Computed values

Q: What does revPBE give for HfMg4Ca [No. 187]?
A: The density of states within about 0.4 eV of the Fermi energy is 0.957 states/eV per atom.

Q: What does PBEsol give for V2NdBaO5 [No. 123]?
A: The maximum local spin moment is 2.960 μ_B.

Q: What does PBE give for In2Sc2YN5 [No. 160]?
A: The direction-averaged hole mass m_h (harmonic mean) is 0.410 mₑ.

Q: What does GW (G₀W₀@PBE) give for PbBrI [No. 156] (-0.8% biaxial strain in the (0001) plane)?
A: The calculated minimum vertical band gap is 3.387 eV.

Task: estimate the PBE+D3(BJ) result for ordered BiTe0.5Se0.5 [No. 156] (-4.5% uniaxial strain along [1-100], other dimensions held).
Answer: mean distance to the closest neighbouring atom 2.964 Å, minimum first-shell distance around Bi 2.845 Å and longest Bi bond length in the first coordination shell 3.334 Å

Task: estimate the PBE result for PdK2C2 [No. 164] (+2.4% uniaxial strain along [0001]).
Answer: average strain perpendicular to the loading direction -0.488 %

Task: estimate the revPBE result for ordered Sn0.5Si0.5O2 [No. 4] (remark: doubtful: it includes the strain energy of another functional's geometry).
Answer: heat of formation -1.88 eV per atom

Task: estimate the PBEsol result for W [Im-3m].
Answer: density of states within about 0.2 eV of the Fermi energy 0.451 states/eV per atom and Fermi velocity averaged over the Fermi surface 8.234 10⁵ m/s

Task: estimate the MACE-MPA-0 (machine-learned potential) result for SnZnO3 [No. 155].
Answer: B_0 157 GPa

Q: What does SCAN give for AlNiCo [No. 156]?
A: The density of states within about 0.2 eV of the Fermi energy is 0.767 states/eV per atom, the Fermi velocity averaged over the Fermi surface is 3.099 10⁵ m/s, the spin polarization ratio near the Fermi energy is -50.54 % and the maximum local spin moment is 1.661 μ_B.

Q: What does PET-OMat-S (machine-learned potential) give for PbZnNiFe [No. 99]?
A: The average volume per atom is 16.0 A^3/atom.

Task: estimate the PBE result for AlCuCo2 [No. 156].
Answer: Drude plasma energy ħω_p along the c axis 5.089 eV, bulk resistivity × MFP, directional mean 9.461 10⁻¹⁶ Ω m², ab-plane ρ × λ 8.964 10⁻¹⁶ Ω m² and ρλ figure of merit for c-axis transport 10.64 10⁻¹⁶ Ω m²

Q: What does PBEsol give for ordered PbZr0.5Ti0.5O3 [No. 99] (+2% uniaxial strain along [100])?
A: The calculated band gap E_g is 1.76 eV.

Task: estimate the HSE06@PBE result for ordered InSe0.75S0.25 [No. 8].
Answer: calculated band gap E_g 1.14 eV

Task: estimate the PBEsol+D3 result for ordered AlTe0.5Se0.25S0.25 [No. 156].
Answer: electron effective mass m* 0.45 mₑ

Task: estimate the PET-OMAD-S (machine-learned potential) result for ordered In0.5Ga0.5SbN2 [No. 156] (remark: without LO-TO splitting).
Answer: ω_max(Γ) 631 cm⁻¹

Q: What does PBEsol give for ordered ScGa0.5Al0.5O3 [No. 146] (+3% biaxial strain in the (0001) plane, other dimensions held)?
A: The mean distance to the closest neighbouring atom is 1.992 Å, the minimum first-shell distance around Al is 1.943 Å and the longest Al bond length in the first coordination shell is 2.021 Å.

Q: What does PBE give for Sn3Si [P3m1] (-2% biaxial strain in the (0001) plane)?
A: The average volume per atom is 31.1 A^3/atom.

Q: What does r2SCAN give for Ni8AuFe3 [No. 47]?
A: The average volume per atom is 11.5 A^3/atom.

Task: estimate the SevenNet-l3i5 (machine-learned potential) result for Hf3ZrO8 [P1].
Answer: B_0 191 GPa

Q: What does vdW-DF-cx give for TiSiO4 [No. 51] (remark: doubtful)?
A: The electron effective mass m* is 1.30 mₑ.

Q: What does PBEsol give for Zn3SeTe2 [No. 44] (remark: without LO-TO splitting)?
A: The ω_max(Γ) is 215 cm⁻¹.

Q: What does PBE+D3(BJ) give for ordered MoS1.5Se0.5 [No. 44] (+1.5% biaxial strain in the (001) plane)?
A: The average volume per atom is 18.4 A^3/atom.

Task: estimate the HSE06@PBE result for Ge3Sn2SiN8 [Pm] (+1% uniaxial strain along [100]).
Answer: calculated minimum vertical band gap 2.788 eV

Q: What does PBEsol give for rock-salt SiC [No. 225]?
A: The density of states within about 0.2 eV of the Fermi energy is 0.146 states/eV per atom and the energy relative to the P63mc (form 1) phase is 661.0 meV per atom.

Q: What does MACE-MPA-0 (machine-learned potential) give for AuNi7 [No. 225]?
A: The B_0 is 191 GPa.

Task: estimate the PBE result for alpha-Ti3C2Si (+1.6% biaxial strain in the (0001) plane).
Answer: lattice constant a 3.123 Å, unit-cell edge length c 17.57 Å, crystal density 4.377 g/cm3, mean distance to the closest neighbouring atom 2.226 Å, minimum first-shell distance around Si 2.712 Å and longest Si bond length in the first coordination shell 2.712 Å
As measured, unstrained Ti3C2Si (P63/mmc) has a = 3.07, c = 17.67 Å and a density of 4.52 g/cm³ (theoretical density from lattice parameters).

Task: estimate the PBE0@PBE result for BaCaZr2O6 [P4/mmm] (on the lattice of BaSrZr2O6).
Answer: calculated band gap E_g 5.83 eV

Task: estimate the PBE0@PBE result for AgLiClBr [No. 123] (+2.4% biaxial strain in the (100) plane).
Answer: calculated band gap E_g 3.39 eV

Task: estimate the PET-MAD-S 1.6 (machine-learned potential) result for ScY [No. 187] (-1.2% biaxial strain in the (0001) plane).
Answer: softest optical mode frequency at q = 0 (negative if unstable) 108.5 cm⁻¹

Task: estimate the PET-OMat-S (machine-learned potential) result for W4Ti [No. 69] (+1.6% biaxial strain in the (001) plane).
Answer: average volume per atom 16.5 A^3/atom

Q: What does PET-OMat-S (machine-learned potential) give for Mn2STe [Cm]?
A: The heat of formation is -0.27 eV per atom.